Simulation summary

CsCl-type AlPd by r2SCAN → E_form -0.89 eV atom⁻¹; vs measured: AlPd (phase not stated): formation enthalpy = -185 kJ/mol
magnesium selenite [Pnma, orthorhombic] by r2SCAN → bulk modulus 94 GPa
NbS₂I₂ [P1̄, triclinic] by r²SCAN+rVV10 → density 4.73 g/cm^3, atomization energy per atom 3.95 eV atom⁻¹
(110) PdRb₂Te₂ surface [Immm, orthorhombic] by r²SCAN+rVV10 → valence band maximum below the vacuum level 3.52 eV
In₂Rh [Fddd, orthorhombic] by PBEsol → density 9.50 g/cm^3, electronic density of states at the Fermi level N(EF) 0.51 per eV per atom
ZnTlF₃ [Pm3̄m, cubic], gap: HSE06, wavelength: 589, thickness: 500 by r2SCAN → calculated Kane energy at the minimum direct band gap 4.07 eV
Sr in 5 nm of Ga18In18N36 by HSE06 configuration-coordinate curves → e⁻ capture barrier 0.0529 eV
Al₃La₂Ge₄ [Cmce, orthorhombic] by r2SCAN → E_form -0.54 eV atom⁻¹